PBE predicts that V₂SrBa₂O₈ (R3̄m, No. 166) (compare: mixture) has a DFT-PBE atomic volume of 15.84 Å³/atom and a ΔEf (PBE) of -2.875 eV per atom.